[PET-OMAD-S+D3(BJ) (machine-learned potential)] Cd2MgSe4Zn (space group P1, triclinic): formation enthalpy = -0.68 eV/atom